Simulation summary

## ordered Hf0.5Zr0.5O2 (Pc, #7), carbon on the oxygen site, orthorhombic (polar), (001) planes occupied alternately by Hf and Zr, defect charge +2, O site with CN = 4, C1 local symmetry
PBEsol at r2SCAN's lattice results
mean separation of the defect's carbon atom from 2 neighbouring oxygen atoms: 1.471 Å

## bixbyite indium oxide, carbon on the oxygen site, C1 geometry, q = +2
HSE06 at r2SCAN's lattice results
mean separation of the defect's carbon atom from 2 neighbouring oxygen atoms: 1.277 Å

## baddeleyite-type hafnium oxide, carbon on the oxygen site complexed with yttrium on the hafnium site, net charge +3, oxygen site of coordination number 3, defect symmetry C1
r2SCAN meta-GGA results
mean separation of the defect's carbon atom from 2 neighbouring oxygen atoms: 1.290 Å
total spin moment m_spin: 0 μB